Calculated properties

Calculations on Cd5HgSSe5 (P3m1) with AM05 (remark: doubtful: it includes the strain energy of another functional's geometry) yield a formation energy of -0.5 eV per atom. Calculations on LaAu<sub>2</sub>Si<sub>2</sub> (P4/nmm) (on the lattice of UAu2Si2) with HSE06 yield a calculated band-gap energy of 0.0 eV.